Compound; Space group; Functional; Result
tetragonal CsRbRuCl4Br2; I-4m2; MS-PBEl; "mean density of states in a window of roughly ±0.2 eV centred on E_F 0.488 states/eV per atom; DOS spin polarization near E_F -100 %; maximum site-projected spin moment 1.458 μ_B"
monoclinic Ti7Mn2; C2/m; OFR2; mean density of states in a window of roughly ±0.2 eV centred on E_F 0.970 states/eV per atom